Calculated properties

Crystal, System, Functional, ⁶⁹Ga quadrupole coupling constant [MHz], net unpaired spin inside the atomic Voronoi polyhedron [electrons]
wurtzite GaN, "complex of a N vacancy and a substitutional Sn impurity at the Ga site (VN–SnGa), charge +1, spin 1/2, about C1 symmetry, nucleus: Ga with 3 N at 1.90 to 1.93 Å, 3.24 Å from the atom with the most spin", DD-PBE0 on HSE06 geometries, 58.5, 0.136